With G0W0@ωB97X-D3(BJ)//ωB97X-D3(BJ), we obtain for gaseous AlMe2(nBu) (name: butyldimethylaluminium) (remark: not checked against measurements) a binding energy of occupied level 2, counted from the highest, with levels of like energy grouped of 9.9 eV, a binding energy of occupied level 3, counted from the highest, with levels of like energy grouped of 11.8 eV, a binding energy of occupied level 4, counted from the highest, with levels of like energy grouped of 12.1 eV, a binding energy of occupied level 5, counted from the highest, with levels of like energy grouped of 12.9 eV, a binding energy of occupied level 6, counted from the highest, with levels of like energy grouped of 13.1 eV and a binding energy of occupied level 7, counted from the highest, with levels of like energy grouped of 13.5 eV.

With G0W0@ωB97X-D3(BJ)//ωB97X-D3(BJ), we obtain for gaseous GaCl3(OH2) (name: aquatrichlorogallium) (remark: not checked against measurements) a binding energy of occupied level 2, counted from the highest, with levels of like energy grouped of 11.9 eV, a binding energy of occupied level 3, counted from the highest, with levels of like energy grouped of 12.2 eV, a binding energy of occupied level 4, counted from the highest, with levels of like energy grouped of 13.3 eV, a binding energy of occupied level 5, counted from the highest, with levels of like energy grouped of 14.8 eV, a binding energy of occupied level 6, counted from the highest, with levels of like energy grouped of 16.2 eV and a binding energy of occupied level 7, counted from the highest, with levels of like energy grouped of 18.3 eV.

With G0W0@ωB97X-D3(BJ)//ωB97X-D3(BJ), we obtain for gaseous Mg(vinyl)2 (name: divinylmagnesium) (remark: not checked against measurements) a binding energy of occupied level 2, counted from the highest, with levels of like energy grouped of 9.8 eV, a binding energy of occupied level 3, counted from the highest, with levels of like energy grouped of 10.4 eV, a binding energy of occupied level 4, counted from the highest, with levels of like energy grouped of 13.4 eV, a binding energy of occupied level 5, counted from the highest, with levels of like energy grouped of 15.1 eV, a binding energy of occupied level 6, counted from the highest, with levels of like energy grouped of 18.2 eV and a binding energy of occupied level 7, counted from the highest, with levels of like energy grouped of 18.3 eV.

With G0W0@ωB97X-D3(BJ)//ωB97X-D3(BJ), we obtain for gaseous Ga(SH)3 (name: tris(sulfanyl)gallium) (remark: not checked against measurements) a binding energy of occupied level 2, counted from the highest, with levels of like energy grouped of 11.0 eV, a binding energy of occupied level 3, counted from the highest, with levels of like energy grouped of 11.2 eV, a binding energy of occupied level 4, counted from the highest, with levels of like energy grouped of 13.1 eV, a binding energy of occupied level 5, counted from the highest, with levels of like energy grouped of 14.5 eV, a binding energy of occupied level 6, counted from the highest, with levels of like energy grouped of 15.4 eV and a binding energy of occupied level 7, counted from the highest, with levels of like energy grouped of 22.4 eV.

Calculations on gaseous SbH2(SiH3) (name: dihydrido(silyl)antimony) with G0W0@ωB97X-D3(BJ)//ωB97X-D3(BJ) (remark: not checked against measurements) yield a binding energy of occupied level 2, counted from the highest, with levels of like energy grouped of 10.9 eV, a binding energy of occupied level 3, counted from the highest, with levels of like energy grouped of 12.1 eV, a binding energy of occupied level 4, counted from the highest, with levels of like energy grouped of 12.9 eV, a binding energy of occupied level 5, counted from the highest, with levels of like energy grouped of 17.2 eV and a binding energy of occupied level 6, counted from the highest, with levels of like energy grouped of 18.9 eV.

With G0W0@ωB97X-D3(BJ)//ωB97X-D3(BJ), we obtain for gaseous ZnMe(CH2Ph) (name: (benzyl)(methyl)zinc) (remark: not checked against measurements) a binding energy of occupied level 2, counted from the highest, with levels of like energy grouped of 9.0 eV, a binding energy of occupied level 3, counted from the highest, with levels of like energy grouped of 10.0 eV, a binding energy of occupied level 4, counted from the highest, with levels of like energy grouped of 11.4 eV, a binding energy of occupied level 5, counted from the highest, with levels of like energy grouped of 11.9 eV, a binding energy of occupied level 6, counted from the highest, with levels of like energy grouped of 12.8 eV and a binding energy of occupied level 7, counted from the highest, with levels of like energy grouped of 13.1 eV.

Calculations on gaseous InH2(NHMe) (name: dihydrido(methylamido)indium) with G0W0@ωB97X-D3(BJ)//ωB97X-D3(BJ) (remark: not checked against measurements) yield a binding energy of occupied level 2, counted from the highest, with levels of like energy grouped of 10.8 eV, a binding energy of occupied level 3, counted from the highest, with levels of like energy grouped of 11.1 eV, a binding energy of occupied level 4, counted from the highest, with levels of like energy grouped of 13.5 eV, a binding energy of occupied level 5, counted from the highest, with levels of like energy grouped of 14.6 eV, a binding energy of occupied level 6, counted from the highest, with levels of like energy grouped of 14.6 eV and a binding energy of occupied level 7, counted from the highest, with levels of like energy grouped of 15.9 eV.

With G0W0@ωB97X-D3(BJ)//ωB97X-D3(BJ), we obtain for gaseous PbMe4 (name: tetramethyllead) (remark: not checked against measurements) a binding energy of occupied level 2, counted from the highest, with levels of like energy grouped of 13.9 eV, a binding energy of occupied level 3, counted from the highest, with levels of like energy grouped of 15.7 eV, a binding energy of occupied level 4, counted from the highest, with levels of like energy grouped of 21.7 eV and a binding energy of occupied level 5, counted from the highest, with levels of like energy grouped of 22.5 eV.